Simulation summary

Formula & Symmetry & Functional & Result \\
\hline
Eu$_{2}$SiN$_{3}$ & Cmce, No. 64 & r2SCAN meta-GGA & ε$_{1}$ at 633 nm 6.7; Im(ε) at 633 nm 2.9 \\
AgSbO(SeO$_{3}$)$_{2}$ & Cmcm, No. 63 & r2SCAN+rVV10 & electron effective mass m* (in-plane) 1.4 m_e; electron DOS effective mass 2.0 m_e; conduction band effective density of states N$_{c}$ at 300 K 7.3e+19 per cm³; energy difference between the first and second conduction bands 0.00 eV; hole effective mass m$_{p}$* 4.9 m_e; effective hole mass in the layer plane 5.5 m_e \\
Na$_{2}$MoO$_{2}$F$_{4}$ & P2$_{1}$/c, No. 14 & r2SCAN meta-GGA & formation energy per atom -2.7 eV per atom \\
CsRbPtH$_{2}$ & R3m, No. 160 & r2SCAN+rVV10 & d$_{NN}$(Pt–H) 1.65 angstrom; d$_{NN}$(Rb–H) 2.84 angstrom; d$_{NN}$(Cs–H) 2.95 angstrom \\